First-principles data

hexagonal Re₄USc (space group No. 186) by HSE06 (remark: doubtful: it includes the strain energy of another functional's geometry) => energy of mixing from URe2 and ScRe2 in the P63/mmc structure -8.358 meV/atom